Simulation summary

the reaction Ru(chd)(CO)3* → Ru(CO)3* + chd* on Al-terminated RuAl(100) precovered with 4.3 C2H5 per nm², 1.61 nm² cell, chd: 1,3-cyclohexadiene
functional: rev-vdW-DF2
Ru-C distance in the transition state (breaking bond): 2.84 Å
magnitude of the transition state's imaginary frequency (rigid slab): 118 cm-1
net Bader charge on the adsorbate in the transition state: -1.65 e
zero-point correction to the forward barrier: -0.08 eV